{"compound": "LiScBi2O7", "space_group": "C2, monoclinic", "system": "point defect N_O (site 3 of 4), dopant: N, 7.14%", "method": "DFT-PBE", "lattice constant a [Å]": 7.274, "lattice constant b [Å]": 8.002, "lattice constant c [Å]": 5.455, "mean distance from the doped site to its 2 nearest neighbours [Å]": 2.214, "change in volume per atom [%]": 1.148}
{"compound": "VNbCN", "space_group": "R3m, rhombohedral", "system": "point defect Cl_C, substituted fraction x = 1/7", "method": "DFT-PBE", "lattice constant a [Å]": 3.104, "lattice constant c [Å]": 15.06, "mean distance from the doped site to its 6 nearest neighbours [Å]": 2.510, "change in volume per atom [%]": 3.968}
{"compound": "HgAl2Te4", "space_group": "C2, monoclinic", "method": "DFT-PBEsol", "lattice constant a [Å]": 8.664, "lattice constant b [Å]": 11.78, "lattice constant c [Å]": 6.129, "density [g/cm³]": 5.740, "mean distance to the nearest neighbour [Å]": 2.661, "mean distance from Al to its 4 nearest neighbours [Å]": 2.637, "observed": "HgAl2Te4 (phase not stated): density 5.81 g/cm³ (structure assignment uncertain)"}
{"compound": "B2 potassium chloride", "space_group": "Pm-3m, cubic", "system": "point defect Se_Cl, substituted fraction x = 1/16", "method": "DFT (r2SCAN)", "lattice constant a [Å]": 3.788, "mean distance from the doped site to its 8 nearest neighbours [Å]": 3.346, "change in volume per atom [%]": 1.578}
{"compound": "NbWS2Se2", "space_group": "Cm, monoclinic", "method": "PBE+D3(BJ)", "lattice constant a [Å]": 12.31, "lattice constant b [Å]": 3.288, "lattice constant c [Å]": 5.705, "density [g/cm³]": 7.274, "mean distance to the nearest neighbour [Å]": 2.469, "β of the conventional cell [°]": 99.47}
{"compound": "LiScS2", "space_group": "R-3m, rhombohedral", "system": "point defect P_S, substituted fraction x = 1/26", "method": "DFT-PBEsol", "lattice constant a [Å]": 3.651, "lattice constant c [Å]": 17.96, "mean distance from the doped site to its 6 nearest neighbours [Å]": 2.587, "change in volume per atom [%]": 0.066}
{"compound": "chromium(III) oxychloride (CrOCl)", "system": "sheet", "method": "DFT-PBEsol", "lattice constant a [Å]": 3.163, "lattice constant b [Å]": 3.840, "height between the outermost atoms [Å]": 5.050}
{"compound": "C38-type manganese aluminum germanide", "method": "DFT-PBEsol", "lattice constant a [Å]": 3.860, "lattice constant c [Å]": 5.829, "density [g/cm³]": 5.912, "mean distance to the nearest neighbour [Å]": 2.511, "shortest distance between two atoms [Å]": 2.504, "observed": "a = 3.914, c = 5.933 Å (Cu2Sb type), density 5.65 g/cm³ (tetragonal)"}
{"compound": "CuGaW2O8", "space_group": "P2, monoclinic", "system": "point defect N_O (site 4 of 4), substituted fraction x = 1/16", "method": "DFT-PBEsol", "lattice constant a [Å]": 4.586, "lattice constant b [Å]": 5.667, "lattice constant c [Å]": 4.913, "mean distance from the doped site to its 3 nearest neighbours [Å]": 1.912, "change in volume per atom [%]": 0.080}
{"compound": "Ga5AlN6", "space_group": "Cm, monoclinic", "method": "DFT-PBE", "lattice constant a [Å]": 16.64, "lattice constant b [Å]": 3.203, "lattice constant c [Å]": 5.210}
{"compound": "MnFe2Co2Ni7", "space_group": "Pmmm, orthorhombic", "system": "point defect Cu_Ni (site 2 of 5), dopant: Cu, 7.14%", "method": "DFT-PBE", "lattice constant a [Å]": 3.544, "lattice constant b [Å]": 3.611, "lattice constant c [Å]": 10.55, "mean distance from the doped site to its 12 nearest neighbours [Å]": 2.542, "change in volume per atom [%]": 0.630}
{"compound": "K2PdCl4", "space_group": "P4/mmm", "method": "DFT (r2SCAN)", "lattice constant a [Å]": 7.077, "lattice constant c [Å]": 4.084, "observed": "a = 7.05, c = 4.11 Å (H1_5 type)"}